crystal	symmetry	system	functional	density of states within about 0.4 eV of the Fermi level [states/eV per atom]
trigonal C6 Nb1 Si3 Ta2	No. 156	neutral silicon on the carbon site (site 1 of 6), 36-atom supercell	r2SCAN	0.204